ISF in GaAs0.75P0.25 (zinc blende, random alloy, (111) fault plane), no solute redistribution by PBEsol on r²SCAN geometries (remark: the same calculation in r2SCAN missed its lab check) -> specific fault energy 43.5 mJ/m²
gallium(III) arsenide (F-43m), intrinsic-type stacking fault on the (111) plane, n = 10×10²⁰ cm⁻³ by PBEsol on r²SCAN geometries (remark: not checked against measurements) -> planar fault energy 40.4 mJ/m²